monoclinic NaAgO2 [#15] was studied in AK13, where its calculated minimum direct band gap equals 1.908 eV.
Sr2ZnCd3Al2Si2 [C2] was studied in r2SCAN (remark: without LO-TO splitting), where its maximum zone-center phonon frequency (no LO-TO splitting) equals 382 1/cm.
Within r2SCAN, orthorhombic SiSn [#53] is found to have a cell volume per atom of 26.6 A^3/atom.
orthorhombic La3YBi4 [#65] was studied in AM05, where its calculated E_gap equals 0.00 eV.
tetragonal KIn2ClBr2 [#139] was studied in r2SCAN, where its a-axis lattice constant equals 4.616 Å, its unit-cell edge length c equals 19.69 Å, its mass density equals 3.673 g/cm3 and its average nearest-neighbor distance equals 3.219 Å.
Within r2SCAN, tetragonal LaZn2HgSi [#107] is found to have a frequency of the lowest Γ-point optical mode (negative values denote imaginary frequencies) of 61.80 1/cm.
Within LAK, cubic Na3VO4 (sodium orthovanadate) [#215] is found to have a cell volume per atom of 14.6 A^3/atom.
orthorhombic BaSrPdAg [#38] (+2% biaxial strain in the (001) plane, other dimensions held) was studied in PBEsol, where its DOS near E_F (about ±0.2 eV) equals 0.539 states/eV per atom, its average band velocity magnitude at E_F equals 4.737 10⁵ m/s, its energy difference ΔE with respect to the unstrained lattice equals 5.449 meV per atom and its average in-plane stress (tensile positive) equals 1.395 GPa.